Computed values

Crystal	Symmetry	System	Functional	Remark	Result
gaseous GaMe2(hmds)⁻	-	doublet, anion of: (bis(trimethylsilyl)amido)dimethylgallium	ωB97X-D3(BJ)	-	zero-point energy 8.166 eV
wurtzite AlN	P63mc	Al on N's site, net spin 0 μB at charge +4 and 1 μB at charge +3	DD-r2SCAN	the same atoms are lower as another defect; one charge is never the lowest (negative U); an unsure charge correction	transition level ε(4+/3+) measured from the VBM 3.01 eV; transition level ε(4+/3+) measured down from the CBM 3.64 eV
OH-terminated α-cristobalite SiO$_2$(101) with 4.9 OH nm⁻² as single silanols	-	reaction O-Al(acac)2* + H2O + H2O → O-Al(OH)(acac)* + Hacac + H2O (co-reactant's ligand exchange; following O-H* + Al(acac)3 → O-Al(acac)2* + Hacac; the grafted Al is bonded to one O of the surface), computational cell spanning 1.63 nm^2	r2SCAN+rVV10	-	slab HOMO energy vs. vacuum before reaction -5.92 eV; lowest unoccupied energy level of the starting slab with respect to vacuum -2.49 eV; E$_{HOMO}$ (slab, vs. vacuum, after reaction, any gas product removed) -6.54 eV; energy of the slab's lowest unoccupied state relative to the vacuum level after reaction and removal of any gas-phase product -2.67 eV
Al$_3$Ti	I4/mmm	interstitial He diffusion	r²SCAN	not checked against measurements	3D migration energy barrier E$_m$ without zero-point correction 0.96 eV; 3D migration energy barrier E$_m$ with zero-point correction 0.90 eV